K2Na3Cl5 in I4/mmm / PBE+D3 / calculated band-gap energy: 5.0 eV
MgSiO3, (001) film, about 7 Å thick, with Se for the outermost O / WC / CBM depth below vacuum: 4.0 eV
Fe₂As in P4/nmm / r2SCAN / magnetic moment per atom: 1.6 μB per atom
Si₂GeN₄ in P2₁/m / PET-OMat-S (machine-learned potential) / E_form: -0.8 eV/atom
KSnO₃ in P4mm, Pb incorporated on the Sn sublattice, x_Pb = 12.5% / r2SCAN (remark: doubtful) / density of states within about 0.4 eV of the Fermi energy: 0.748 states/eV per atom
TiSi(100) surface in Cmmm, 3.6 Å thick film / r2SCAN+rVV10 (remark: doubtful) / density of states within about 0.2 eV of the Fermi energy: 0.731 states/eV per atom
BInP₂ in P-4m2, Zn incorporated on the In sublattice, 1 out of 8 / PBE / a-axis lattice constant: 3.551 Å / c: 5.600 Å / average nearest-neighbor distance at the 4-coordinate dopant site: 2.367 Å / volumetric strain based on volume per atom: -2.176 %
Al₂Se₃ in Cc / PBE0@PBE / calculated band-gap energy: 3.6 eV; vs observed: band gap 3.1 eV (α, monoclinic)
Zn₃CdTeSe₃ in R3m / PET-OMAD-S (machine-learned potential) / transverse elastic wave velocity in the polycrystal: 2.048 km/s / Debye characteristic temperature from elastic data: 233.0 K
epsilon-InSe in P-6m2, sheet, 2L / r2SCAN+rVV10 / ionization energy: 5.9 eV
NbO₂ in I4₁/a, neutral vacancy on the O sublattice (site 2 of 2), Nb-rich limit, 24-atom supercell / r2SCAN+rVV10 (remark: doubtful: it includes the strain energy of another functional's geometry) / formation energy E_f: 2.2 eV
CdZnSe₂(11-20) surface in R3m, 8.3 Å thick film / PBEsol+D3(BJ) / ionization energy: 5.8 eV
Ga₃AlB₂P₆ in Cm / PBE / K_0: 96 GPa
WSSe in P-6m2, neutral W antisite on the S site, cell size N_atoms = 24 / rev-vdW-DF2 / average outward relaxation of the first-neighbor shell around the defect: -0.082 Å / maximum atomic displacement in the host lattice: 0.094 Å
TlInGeCl₃I₃ in R3m / PBE (remark: doubtful) / c: 18.59 Å
Rb₂K₂SeS₄ in Cmm2 / PBE / alloy formation enthalpy from the P-43m parent compounds Rb₄SeS₄ and K₄SeS₄: 3.178 meV per atom
Na₂LiN₃O₆ in Imm2 / PBEsol / Li–neighbour distance averaged over the 7 closest atoms: 2.353 Å
PtNiGe(100) surface in Pmmn, 9.8 Å thick film / PBE / E_vac − E_F: 4.7 eV
Sr₂N(11-20) surface in R-3m, 7.6 Å thick film / PBEsol / ionization energy: 2.2 eV
Sb₄SeTe₅(010) surface in C2/m, 4.2 Å thick film / PBEsol / CBM depth below vacuum: 3.7 eV
α-GeTe, neutral vacancy on the Te sublattice, Te-rich limit, 32-atom supercell / optB88-vdW / formation energy E_f: 2.5 eV
AgInS2 in Fdd2, under -1% of biaxial strain in the (110) plane / LDA / calculated electronic gap between occupied and empty levels: 0.105 eV
Cu4O3 in I41/amd, neutral Cu vacancy (2-fold site), 28-atom cell / PBEsol (remark: doubtful) / total spin magnetic moment of the cell: 0.085 μB
CuPt-ordered Ga2AsSb in R3m, (11-20) surface, 6.2 Å film / PBEsol (remark: doubtful) / density of states within about 0.2 eV of the Fermi energy: 0.076 states/eV per atom